First-principles data

HSE06+D3 run on tetragonal ordered BeTe0.5Se0.5 (space group No. 115) finished: volume = 18.8 Å3/atom
r2SCAN+rVV10 run on trigonal Na3YCl6 (space group No. 163) finished: total magnetic moment per atom = 0.00 μ_B/atom
GGA-PBE run on tetragonal CsCeRh5As2 (space group No. 123) finished: E_form = -0.58 eV/atom
r²SCAN run on Si: silicon with 2 Si removed, in charge state −1, structure 146d13 finished: energy difference ΔE with respect to the starting configuration = -1.16 eV
r²SCAN run on trigonal Pd3H2 (space group No. 164) finished: volume = 10.4 Å3/atom
GGA-PBE run on V9Pt (space group R-3m) finished: E_form = -0.17 eV/atom
r2SCAN+rVV10 run on orthorhombic InOI (space group No. 59), (001) slab finished: ionisation potential from a semi-local functional = 5.99 eV, semilocal EA = 4.36 eV
r²SCAN run on rhombohedral KLa2H2S2 (space group No. 166) finished: mass density = 3.93 g/cm^3, energy above the lowest-energy combination of other phases = 32 meV per atom, E_coh = 4.31 eV/atom, total density of states (TDOS) at EF = 0.18 per eV per atom
VASP and PySCF (embedded CASSCF) run on Cr(III)-doped Rb2NaScF6 pressurized to 2 GPa finished: energy of the ²E state = 2.443 eV, ⁴T_2 absorption = 1.784 eV, Stokes shift of the ⁴T_2 state = 0.320 eV, energy of the emitted photon = 1.464 eV
VASP (PBEsol, Makov-Payne) run on monovacancy in ZrO2 (CN = 4 site, Δμ(O) = −3 eV) finished: thermal trap depth (1st electron) = 1.42 eV, ionic relaxation energy for the first excess electron = 0.976 eV, first-electron optical trap depth = 2.40 eV, U value of the defect = 0.334 eV, binding energy = 0.000 eV
r2SCAN+rVV10 run on CaSn(BO3)2 (space group R-3) finished: largest principal effective mass of holes = 8.84 m_0, splitting between the top two valence bands at the VBM = 0.32 eV, smallest splitting between the lowest and next conduction bands near the conduction band minimum = 2.60 eV, minimum splitting between the top two valence bands near the VBM = 0.03 eV
r2SCAN+rVV10 run on 3R-Nb2CS2 finished: sliding energy barrier = 1.63 meV/Å^2